Computed values

## SnCrMgLaO₆ (space group Pc)
r2SCAN+U results
other spins edge below the valence band top: 1.23 eV
other spins edge above the conduction band bottom: 0.44 eV